r2SCAN run on hexagonal Mn3Ge (space group P63/mmc), -2.4% biaxial strain in the (11-20) plane finished: lowest optical phonon frequency at Γ (imaginary shown as negative) = 118.4 cm⁻¹
PBEsol run on Ge3SiO8 (space group Pmmm) finished: lowest optical phonon frequency at Γ (imaginary shown as negative) = 140.8 cm⁻¹, average lattice thermal conductivity at 300 K = 34.31 W/m·K, directionally averaged lattice thermal conductivity at 300 K without isotope scattering = 35.88 W/m·K
PET-OMAD-S (machine-learned potential) run on V5Pd (space group Cmmm) finished: lowest optical phonon frequency at Γ (imaginary shown as negative) = 141.5 cm⁻¹
HISS run on D019 Ir₃Mo, under biaxial strain of +1.5% in the (0001) plane finished: lowest optical phonon frequency at Γ (imaginary shown as negative) = 102.2 cm⁻¹
HSE06 run on MgAuCsTe₂ (space group Cmme), under biaxial strain of +3% in the (010) plane, other dimensions fixed finished: lowest optical phonon frequency at Γ (imaginary shown as negative) = 20.98 cm⁻¹
MACE-MPA-0 (machine-learned potential) run on AlIn₂P₂Sb (space group P3m1) finished: lowest optical phonon frequency at Γ (imaginary shown as negative) = 42.97 cm⁻¹
PBEsol run on CaSrNBr (space group P6₃mc), lattice parameters set to SrCaNI values finished: lowest optical phonon frequency at Γ (imaginary shown as negative) = 34.86 cm⁻¹, ⟨ε∞⟩ = 4.994, long-wavelength refractive index n∞ averaged over polarisation directions = 2.235, optical anisotropy Δn (ne − no) = -0.051
r2SCAN run on BaPbTe2 (space group R3m) finished: lowest optical phonon frequency at Γ (imaginary shown as negative) = 40.86 cm⁻¹, average lattice thermal conductivity at 300 K = 0.794 W/m·K, κL perpendicular to c at 300 K = 0.756 W/m·K, c-axis κ_lat at 300 K = 0.872 W/m·K, directionally averaged lattice thermal conductivity at 300 K without isotope scattering = 0.796 W/m·K
r2SCAN run on ordered Cd₀.₂₅Zn₀.₇₅S₀.₅Se₀.₅ (space group P3m1) finished: lowest optical phonon frequency at Γ (imaginary shown as negative) = 37.48 cm⁻¹, average lattice thermal conductivity at 300 K = 8.771 W/m·K, κL perpendicular to c at 300 K = 9.720 W/m·K, c-axis κ_lat at 300 K = 6.875 W/m·K, directionally averaged lattice thermal conductivity at 300 K without isotope scattering = 9.083 W/m·K
r²SCAN+D3(BJ) run on Ge3S3SeTe2 (space group P31m) finished: lowest optical phonon frequency at Γ (imaginary shown as negative) = 57.24 cm⁻¹
PET-OMat-S (machine-learned potential) run on MoTiGeC₃ (space group P3m1), lattice parameters set to TiMoSiC₃ values finished: lowest optical phonon frequency at Γ (imaginary shown as negative) = 45.08 cm⁻¹
PBEsol run on Co₄MnSc (space group F4̄3m) finished: lowest optical phonon frequency at Γ (imaginary shown as negative) = 159.9 cm⁻¹
PET-OMat-S (machine-learned potential) run on AlRuZr (space group P6̄2m) finished: lowest optical phonon frequency at Γ (imaginary shown as negative) = 113.4 cm⁻¹
PBEsol run on Ni3N (space group P6322), -1.2% biaxial strain in the (10-10) plane finished: lowest optical phonon frequency at Γ (imaginary shown as negative) = 152.6 cm⁻¹
PBEsol run on YNa₂AgCl₆ (space group R3) finished: lowest optical phonon frequency at Γ (imaginary shown as negative) = 50.10 cm⁻¹, ⟨ε∞⟩ = 3.215, long-wavelength refractive index n∞ averaged over polarisation directions = 1.793, optical anisotropy Δn (ne − no) = 0.007
PBEsol run on Ga₂NAs (space group P4̄m2), sheared by +4.5% between the [110] and [001] axes finished: lowest optical phonon frequency at Γ (imaginary shown as negative) = 59.11 cm⁻¹